First-principles data

DFT-r2SCAN predicts that amorphous HfO2-ZrO2-Ta2O5-La2O3 (molar ratio 75.4:15.3:6.6:2.7) (remark: a learned potential made the glass) has a static dielectric constant ε_0 of 20.2. DFT-r2SCAN gives amorphous Ge20As5S45Te30 (remark: a learned potential made the glass) a static dielectric constant ε_0 of 12.4. DFT-r2SCAN gives amorphous HfO2-Ta2O5-SiO2 (molar ratio 56.8:23.5:19.8) (remark: a learned potential made the glass) a static dielectric constant ε_0 of 15.3. DFT-r2SCAN gives amorphous Si55K30P15 oxide (remark: a learned potential made the glass) a static dielectric constant ε_0 of 5.38. DFT-r2SCAN gives amorphous Si69Al31 oxynitride with 12% N (remark: a learned potential made the glass) a static dielectric constant ε_0 of 5.36. DFT-r2SCAN predicts that amorphous As44Te37Sb13Ge6 (remark: a learned potential made the glass) has a static dielectric constant ε_0 of 30.4. DFT-r2SCAN predicts that amorphous Si0.52Al0.48O0.7N0.7 (remark: a learned potential made the glass) has a static dielectric constant ε_0 of 9.09. DFT-r2SCAN gives amorphous Se89Ge11 (remark: a learned potential made the glass) a static dielectric constant ε_0 of 7.35.